Ti₄NbGe₃ (space group I4/mcm, tetragonal) by PBEsol (remark: without LO-TO splitting) → top zone-centre optical mode 319 cm-1
ZrInAl₂ (space group I4̄m2, tetragonal), neutral V(Zr) defect, periodic cell with 36 atoms by v2-sregTM → D(E) averaged from about 0.4 eV below to about 0.4 eV above EF 0.388 states/eV per atom